First-principles data

## tetragonal YNi2P2(103) (space group I4/mmm, #139), Ni termination above P
r2SCAN meta-GGA results
mean tensile surface stress (τ11 + τ22)/2: 1.8 N/m

## orthorhombic Cu2MgSiSe2S2(001) (space group Fmm2, #42), half a plane of Cu termination above 2 S, from the bulk band edges
HSE06 hybrid DFT results
VBM depth below vacuum: 5.48 eV

## Ba2GaNbO6 (space group Fm-3m), K on Ba's site
r2SCAN with HSE06 band edges results
(0/1-) CTL above the VBM: 0.51 eV
(0/1-) CTL below the CBM: 4.30 eV

## zincblende SiGe (space group F-43m, #216), F–Ga complex (F_i–Ga_Si), modeled as an ordered alloy
HSE06 hybrid DFT results
remark: Ga_Si–F_i can rearrange into a lower defect
metastable (1-/2-) CTL above the VBM: 0.27 eV
metastable (1-/2-) CTL below the CBM: 0.82 eV

## Co3S4 (space group Fd-3m), (100) surface, ending in half a plane of Co over 2 S, from the bulk band edges
r2SCAN meta-GGA results
VBM depth below vacuum: 5.78 eV

## LaYGeCl2 (space group P3m1)
r2SCAN+rVV10 results
E_exf per unit area: 14.1 meV/Å²
per-atom exfoliation energy: 44 meV per atom
vacuum level difference between the two sides of the monolayer: 0.16 eV
geometric thickness of one layer (without vdW radii): 6.48 Å

## tetragonal HfTi2Ni4Sb4(001) (space group I-42m, #121), 2 Ni termination above Sb, from the bulk band edges
r2SCAN meta-GGA results
conduction band minimum below the vacuum level: 3.67 eV

## orthorhombic Tl2InAlS4 (space group Pmn2_1, #31)
r2SCAN+rVV10 results
ΔE_hull: 68 meV per atom
crystal binding energy relative to isolated atoms: 3.74 eV atom⁻¹
D_calc: 5.07 g/cm3
heat of formation with spin-orbit effects included: -0.777 eV atom⁻¹

## W3MoS8 (space group P-6m2), W vacancy, site 1a at 0 0 0, in the growth that favours it most
r2SCAN+rVV10 with HSE06 band edges results
defect formation energy with EF halfway between the VBM and CBM: 3.78 eV

## Gd2Ni2O5 (space group P4/mmm)
r2SCAN+U results
closest Ni–O contact distance: 1.90 Å
closest Gd–O contact distance: 2.44 Å

## rhombohedral BaTiO3 (space group R3m), Fe on Ba's site
r2SCAN with HSE06 band edges results
remark: further charges may be stable
N_unpaired (q = +2): 4
N_unpaired (q = 0): 4

## Na2PdCl6 (space group R-3)
r2SCAN+rVV10 results
calculated Eg^dir: 1.79 eV

## hafnium zirconate, interstitial Al (Al_i) diffusion, ordered ferroelectric, +3 charge state
r2SCAN meta-GGA results
remark: this method missed its lab check
migration barrier along [1 0 0]: 2.22 eV

## monoclinic Al4(P2S6)3 (space group C2, #5), Br replacing S (Br_S), Wyckoff position 4c at (0.08, 0.02, 0.76)
r2SCAN+rVV10 with HSE06 band edges results
N_unpaired (q = +1): 0.00
N_unpaired (q = 0): 1
N_unpaired (q = -1): 0.00

## Mg3MoN4 (space group Pmn21), interstitial Mo
r2SCAN with HSE06 band edges results
remark: further charges may be stable
(2+/1+) CTL above the VBM: 2.58 eV
(2+/1+) CTL below the CBM: 1.68 eV
(1+/0) CTL above the VBM: 3.21 eV
(1+/0) CTL below the CBM: 1.04 eV

## tetragonal Sr2Cu3O4Cl2(112) (space group I4/mmm, #139), Cu2O2 termination above Sr and, on the other side, Sr termination above CuO2Cl2
r2SCAN meta-GGA results
mean surface excess energy per unit area: 0.80 J/m^2
mean direction-averaged surface stress (tensile positive): 1.4 N/m

## monoclinic Mg2ZnTe3 (space group Cc, #9), Li replacing Mg (Li_Mg), Wyckoff position 4a at (0, 0.08, 0), chemical potentials most favourable to the defect
r2SCAN+rVV10 with HSE06 band edges results
remark: further charges may be stable
defect formation energy with EF halfway between the VBM and CBM: 0.02 eV

## Ba2HfTiO6 (space group P4mm)
r2SCAN with HSE06 band edges results
remark: only lower bounds
p-type pinning level above the valence band edge: 1.17 eV
n-type doping limit below the CBM: -0.64 eV

## cubic Ga4As3P (space group P-43m, #215), C replacing As (C_As)
HSE06 hybrid DFT results
(0/1-) CTL above the VBM: 0.04 eV
(0/1-) CTL below the CBM: 1.63 eV

## rhombohedral Ba2MnB6O12(10-11) (space group R-3, #148), O termination above O
r2SCAN+U results
unoccupied surface-state position below the conduction band edge: 0.18 eV
mean tensile surface stress (τ11 + τ22)/2: -0.8 N/m

## tetragonal BaNbRhAs2(001) (space group I-4m2, #119), half a plane of Ba termination above As
r2SCAN meta-GGA results
surface energy γ: 0.62 J/m^2

## orthorhombic Rb2Pt3S4(001) (space group Fmmm, #69), Rb termination above 2 S, from the bulk band edges
r2SCAN+rVV10 results
VBM depth below vacuum: 3.47 eV

## GeTe1−xSex (x = 0.378) (space group R3m, #160), disordered solid solution
HSE06 hybrid DFT results
calculated band-gap energy: 0.77 eV

## tetragonal Ag2AlBS4(110) (space group I-4, #82), S termination above AgB, from the bulk band edges
HSE06 hybrid DFT results
conduction band minimum below the vacuum level: 3.31 eV